Computed values

Ce1 Hf1 O4 in C2/c, #15, (010) slab
functional: r²SCAN
remark: on (010), with the saddle 0.60 eV below the gas
dissociative adsorption barrier of gas-phase H2O with the functional used in this calculation: 0.00 eV

Ca1 Ga4 O7 in C2/c, #15, (31-1) slab
functional: r²SCAN
remark: on (31−1), with the saddle 0.89 eV below the gas
dissociative adsorption barrier of gas-phase H2O with the functional used in this calculation: 0.00 eV

ZrGeO4 in I41/a, (001) surface
functional: r²SCAN
remark: on (001), with the saddle 0.62 eV below the gas
dissociative adsorption barrier of gas-phase H2O with the functional used in this calculation: 0.00 eV

Mg1 O3 V1 in Cmcm, #63, (111) slab
functional: the study of a molecule's splitting in DFT (r2SCAN, on a path from the gas that only a learned potential relaxed)
remark: on (111)
dissociative adsorption barrier of gas-phase H2O with the functional used in this calculation: 0.00 eV

Mn1 O4 Pd1 in P21/c, #14, (11-1) slab
functional: r²SCAN
remark: on (11−1), with the saddle 1.18 eV below the gas
dissociative adsorption barrier of gas-phase H2O with the functional used in this calculation: 0.00 eV

Co1 O5 Ru1 Sr1 in C2/c, #15, (11-2) slab
functional: r²SCAN
remark: on (11−2), with the saddle 0.46 eV below the gas
dissociative adsorption barrier of gas-phase H2O with the functional used in this calculation: 0.00 eV